Hg3BeS4 (R3m)
functional: r2SCAN meta-GGA
calculated density: 6.676 g/cm3
⟨d_NN⟩: 2.359 angstrom
unit-cell edge length a: 3.971 angstrom
lattice constant c: 40.39 angstrom
mean first-shell distance at the S site: 2.457 angstrom

C2N2Se3 (Pnma)
functional: r²SCAN+D3(BJ)
incompressibility: 12 GPa

Ba3CaSi2O9 (P-3m1)
functional: BEEF-vdW
electronic density of states near the Fermi level (within about 0.4 eV): 0.638 states/eV per atom

FeGa4Al (I4/mcm), +1% uniaxial strain along [110]
functional: GGA-PBEsol
net spin moment: 0.08 μ_B/atom

Ag2Pb2Y (I4/mmm)
functional: SCAN+rVV10
formation energy per atom: -0.19 eV/atom

Al3CoGaRuSc3 (Pm), Pm-ordered, unlike-pair fraction 33%
functional: r2SCAN meta-GGA
remark: doubtful
relative energy E_rel (reference: P-6 ordering): 53.52 meV atom⁻¹

Fe2MnNi2Pd (P4mm)
functional: HSE06 hybrid DFT
remark: doubtful: it relaxed to a cell whose proportions differ from the given one's by over 8%
formation energy per atom: -0.32 eV/atom

C25H20BrNO3 (P1), 1.5 GPa
functional: HSE06+D3(BJ)
calculated lowest direct band-gap energy E_dir: 4.087 eV